Calculated properties

- CsCaAuHg$_{3}$ (P3m1): PBEsol mass density 8.85 g cm⁻³, D(E$_{F}$) 0.56 per eV per atom